DFT results

Crystal & Symmetry & Case & Method & Remark & Result \\
\hline
amorphous SiO₂ film surface with an areal OH density of 4.1/nm² & - & reaction O-[C2H6ClSi]* + Hf(NMe2)4 → O-Hf(NMe2)3* + [C2H6ClSi]NMe2 (Hf(NMe2)4 = tetrakis(dimethylamido)hafnium) at a full inhibitor layer of dichlorodimethylsilane (bound by SiMe2Cl2 + H* → SiC2H6Cl* + HCl; 2.8 per nm²), less one molecule per cell,, 1.45 nm² surface unit cell, gas-phase pressure of 10 Pa & transition-state theory on HSE06-D3(BJ)//r²SCAN+rVV10 & not checked against measurements; from a constrained structure, not a true saddle; one patch of a glass that a learned potential made; the slab has a lower form; the true top may be higher; with estimated vibrations & log10 of net reaction events per site per second at 150 °C, disregarding competing reactions -7.2; log10 of net reaction events per site per second at 250 °C, disregarding competing reactions -6.9; log10 of net reaction events per site per second at 350 °C, disregarding competing reactions -6.6 \\
hydroxylated monoclinic ZrO₂(1̄11) surface (4.5 bridging OH/nm²) & - & surface Zr atom (bonded to 6 O; 1.4 Å below the adsorbate-free surface's top heavy atom) beside intact adsorbed acetic acid, areal coverage of 0.75 per square nanometer & r²SCAN on r²SCAN+rVV10 geometries & at best metastable, as a reacted form is lower; a bond of the surface opens & Zr Bader charge (ground state) 2.64 e; final-state partial charge on Zr from Bader analysis, including the charge of the core hole 2.68 e \\
8-formula-unit anatase TiO₂ cell containing 1 Pb_Ti and 2 F_O & - & lowest-energy configuration found, relaxed to zero stress, space group P4̄2m, parent anatase axes with a ≤ b, single domain at 0 K and constant strain & DFT (PBEsol) & the same calculation in r2SCAN+rVV10 missed its lab check & large-signal εr (E ∥ b, ±1 MV/cm) 50.8; induced dipole moment per unit volume along b in a 1 MV/cm field 4.41 μC/cm2; Wst (1 MV/cm, E ∥ b) 2.17 J/cm³ \\
reaction Ru(EtCp)(dmpd)* → Ru(dmpd)* + (EtCp)* on Ru(0001) precovered with 5.0 H per nm² & - & 1.59 nm² cell, dmpd: 2,4-dimethylpentadienyl & harmonic transition-state theory on r²SCAN+rVV10//rev-vdW-DF2 & the same calculation in rev-vdW-DF2 missed its lab check on clean surfaces' barriers; the search may have missed a lower arrangement of the layer; DFT didn't follow the whole path; the saddle is mainly another motion than the bond's breaking; may be too fast, as any rise to the separated fragments isn't counted & log10 kf(200 °C) in s⁻¹ 2.9; log10 kf(300 °C) in s⁻¹ 4.7; log10 kf(400 °C) in s⁻¹ 6.0 \\
gaseous MoI4 & - & - & ωB97M-V//PBE0-D3(BJ) & - & broken-symmetry singlet–triplet energy difference, E(BS singlet) − E(triplet) 30.4 kJ/mol \\
Si₃H₈(ads) → SiH₃SiHSiH₃(ads) + H(ads) on CoSi₂(110) with mixed Co/Si termination & - & - & harmonic transition-state theory on RPBE//rev-vdW-DF2 & an adsorbate has partly split; a lower path, on which other bonds change too, may exist; it probably has a faster way to split; only an estimate, as no saddle converged; a reactant or product has no intact minimum & common logarithm of the rate constant of the back reaction in s⁻¹ per site, at 300 °C and unit coverages 2.1 \\
ferroelectric orthorhombic HfO₂ & - & gadolinium replacing hafnium (GdHf) & r2SCAN meta-GGA & - & number of unpaired electrons outside 4f shells in charge state +1 0.0; number of unpaired electrons outside 4f shells in charge state 0 1; number of unpaired electrons outside 4f shells in charge state -1 0.0 \\
amorphous InGaZnO₄ quenched at 270 K/ps & - & O atom (bonded to 4 In; 3.25 Å from the defect) at interstitial H (charge -1; as a hydroxyl; nearest metals Zn at 2.6 Å, In at 2.7 Å, In at 2.7 Å, In at 2.7 Å and In at 2.9 Å) & HSE06 on r²SCAN geometries & such values missed their lab check; a learned potential made the glass; it may ionize in a larger cell; metals trap two of the electrons, and in HSE06 such forms are almost never as stable as charge +1; the sign means little, as η is near 1 & C_Q(¹⁷O) -3.63 MHz \\
hexagonal Zr & No. 194 & nitrogen interstitial (Nᵢ), NH₃ and H₂ partial pressures of 1 bar each, compound formation neglected & r2SCAN meta-GGA & this method missed its lab check on heats of solution; beyond the dilute limit, so only a formal value & common logarithm of the equilibrium N-to-host atom ratio in solid solution at 100 °C 48.5; common logarithm of the equilibrium N-to-host atom ratio in solid solution at 400 °C 27.5; common logarithm of the equilibrium N-to-host atom ratio in solid solution at 800 °C 17.9 \\
electron-impact ion-pair formation from gas-phase Si(SiH₃)F₂ giving Si(SiH₃)F⁺ and F⁻ & - & - & ωB97M-V//ωB97X-D3(BJ) & not checked against measurements & thermochemical threshold at 0 K 10.13 eV \\
gaseous ZnCl(dmae)⁺ & - & doublet, rearranged, cation of: chloro(2-dimethylaminoethoxo)zinc & ωB97X-D3(BJ) & - & interatomic distance d(Zn-Cl) 2.062 angstrom; interatomic distance d(Zn-O) 1.797 angstrom; interatomic distance d(Zn-N) 4.610 angstrom \\
the reaction Al(iPr-amd)(C2H5)* → Al(iPr-amd)* + C2H5* on Al/Ni-terminated NiAl(110) & - & iPr-amd: N,N'-diisopropylacetamidinate & rev-vdW-DF2 & - & Al–C distance in the transition state, breaking bond 3.05 angstrom; transition-state imaginary-mode wavenumber with immobile slab atoms, sign dropped 38 cm-1; net charge on the adsorbate at the saddle point (Bader partitioning) 0.13 e; ZPE(TS) − ZPE(reactant state) -0.05 eV \\
reaction CH3C* → CH3* + C* on Si-terminated TiSi(210) (axes b < c < a) & - & - & harmonic transition-state theory on RPBE//rev-vdW-DF2 & the surface itself rearranges & common logarithm of the rate constant of the back reaction in s⁻¹ per site, at 300 °C and unit coverages 5.1 \\
Si(111) covered by 1 ML H (one per top Si atom) & - & etch step (*Si)Si(OH)3 + HF(g) → *SiH + SiF(OH)3(g) (HF breaking the last Si-Si back bond; once the site has reacted with 2 H2O), 1.15 nm² surface cell & transition-state theory on rev-vdW-DF2//r²SCAN+rVV10 & r2SCAN+rVV10 missed its lab check on barriers & lg(r/s⁻¹) per free surface site at 25 °C, starting from the gas at a pressure of 1 Torr -14.8; lg(r/s⁻¹) per free surface site at 250 °C, starting from the gas at a pressure of 1 Torr -7.5; lg(r/s⁻¹) per free surface site at 600 °C, starting from the gas at a pressure of 1 Torr -3.5; log10 of the rate coefficient in s⁻¹ for crossing the activation barrier from the adsorbed state, 25 °C -12.5; log10 of the rate coefficient in s⁻¹ for crossing the activation barrier from the adsorbed state, 250 °C -1.9; log10 of the rate coefficient in s⁻¹ for crossing the activation barrier from the adsorbed state, 600 °C 3.8 \\
two-atom system of uncharged H and Bi in free space & - & different orbitals for different spins, lowest state found & scalar-relativistic r²SCAN & - & Nα − Nβ at R = 0.3 Å 2; Nα − Nβ at R = 0.35 Å 2; Nα − Nβ at R = 0.4 Å 2; Nα − Nβ at R = 0.45 Å 2; Nα − Nβ at R = 0.5 Å 2; Nα − Nβ at R = 0.6 Å 2 \\
clean Cu(111) & - & ordered monolayer of the carboxylic acid C7HF5O2 (R-COOH → RCOO* + ½ H2, R = pentafluorophenyl), packing density 3.04 molecules/nm², 1 per supercell & BEEF-vdW on rev-vdW-DF2 geometries & not checked against measurements & per-molecule reaction energy ΔEr (from the uncoated surface and gaseous reactant, ΔEr < 0 favorable) -0.70 eV; work function of the bare surface 4.97 eV \\